Computed values

* Na$_{5}$MoNO$_{4}$ in Cmcm, S$_\text{N}$, 1 in 4: RS-DDH (remark: doubtful: differences from other cells or methods may come from unequal k-meshes, smearings or other settings) largest spin moment on one atom 0.531 μB
* double perovskite La$_{2}$FeCoO$_{6}$ in R$\bar{3}$, (11$\bar{2}$0) surface, 5.4 Å film: PBEsol largest spin moment on one atom 2.713 μB
* SrMnTeO$_{6}$ in P312: PBEsol largest spin moment on one atom 2.491 μB
* GdTaO4 in P2/c: PBEsol largest spin moment on one atom 6.870 μB
* Mg$_{16}$O$_{4}$AsS$_{11}$ in Cm: HLE17 largest spin moment on one atom 0.401 μB
* Mg2Co3O8 in C2/m: HSE06 largest spin moment on one atom 0.967 μB
* BaScIrO$_{6}$ in P312, neutral Li$_\text{i}$, 27-atom cell: r2SCAN largest spin moment on one atom 1.077 μB
* CrSeBr in Pmmn: rVV10+SOC largest spin moment on one atom 2.963 μB, largest orbital moment on one atom, in size 0.004 μB
* delafossite CuAlO$_{2}$ in R$\bar{3}$m, Bi$_\text{Cu}$, 1 in 13: r2SCAN (remark: doubtful: two programs disagree under PBEsol) largest spin moment on one atom 0.180 μB
* Mg$_{11}$SbZn$_{6}$S$_{18}$ in P1: Hartree-Fock largest spin moment on one atom 0.639 μB
* RbMnVCl$_{6}$ in P312, (11$\bar{2}$0) surface, 12.6 Å film: r2SCAN largest spin moment on one atom 4.551 μB
* KFeTi$_{2}$O$_{6}$ in C2/c: r2SCAN (remark: not the ground state) largest spin moment on one atom 3.800 μB
* Cd$_{12}$Hg$_{4}$PS$_{15}$ in Imm2: LDA (remark: doubtful) largest spin moment on one atom 0.026 μB
* MnBr$_{2}$ in P6$_{3}$mc: r2SCAN-L largest spin moment on one atom 4.498 μB [experimental value: MnBr2 (trigonal, P-3m1): ordered moment = 5 μB (for Mn, 1.35 K)]
* Li$_{2}$MnBr$_{2}$Cl$_{2}$ in Pmm2: r2SCAN+SOC largest spin moment on one atom 4.523 μB, largest orbital moment on one atom, in size 0.005 μB
* MnIn$_{2}$GeO$_{6}$ in R3: r2SCAN largest spin moment on one atom 4.290 μB
* CsScMnBr$_{6}$ in P312, (11$\bar{2}$0) surface, 3.4 Å film: r2SCAN+rVV10 largest spin moment on one atom 4.463 μB
* chalcopyrite-type CuPN$_{2}$, Mo$_\text{P}$, 25% Mo: PBEsol+U (remark: doubtful: differences from other cells or methods may come from unequal k-meshes, smearings or other settings) largest spin moment on one atom 0.384 μB
* VTaO$_{4}$ in P2$_{1}$/c, (010) surface, 7.0 Å film: GAM largest spin moment on one atom 1.993 μB
* Ba2CrO3F in P4/nmm: HLE16 largest spin moment on one atom 3.246 μB
* InMn$_{2}$GaO$_{6}$ in R3: LDA largest spin moment on one atom 4.452 μB
* FeGeO$_{3}$ clinopyroxene in C2/c, (001) surface, 7.5 Å film: HSE12 largest spin moment on one atom 3.617 μB
* CuSO$_{4}$ in P$\bar{4}$2c, (101) surface, 3.9 Å film: HSE06 largest spin moment on one atom 0.734 μB
* SrHfO3 in Cmcm, Ir substituting for Sr (4-fold site), 1 in 8: PBEsol (remark: doubtful: two programs disagree under PBEsol) largest spin moment on one atom 1.889 μB